a single Ru adatom on Mo(110) with Ru in a quarter of its top layer by RPBE (remark: not checked against measurements; the added element's arrangement is assumed) => hopping diffusion barrier in the easiest direction 0.815 eV